{"compound": "BaNb₂O₆", "space_group": "Pmma", "method": "r2SCAN", "remark": "has imaginary modes", "most negative phonon frequency [cm⁻¹]": -208, "highest phonon frequency ω_max [cm⁻¹]": 927, "highest zone-center longitudinal optical phonon frequency [cm⁻¹]": 897}
{"compound": "NiPS₄", "space_group": "P1̄", "method": "r2SCAN+rVV10", "F_vib(50 K) [meV per atom]": 49, "F_vib(100 K) [meV per atom]": 45, "F_vib(200 K) [meV per atom]": 28, "F_vib(298 K) [meV per atom]": 3, "F_vib(600 K) [meV per atom]": -114, "F_vib(1000 K) [meV per atom]": -326}
{"compound": "F₄MoO", "space_group": "P2₁/c", "method": "r2SCAN+rVV10", "avg. on-site spring constant k of Mo [N/m]": 941, "avg. on-site spring constant k of O [N/m]": 354, "avg. on-site spring constant k of F [N/m]": 177}
{"compound": "K₂O₅Te₂", "space_group": "P2₁/c", "method": "r2SCAN", "avg. on-site spring constant k of K [N/m]": 42, "avg. on-site spring constant k of Te [N/m]": 471, "avg. on-site spring constant k of O [N/m]": 190}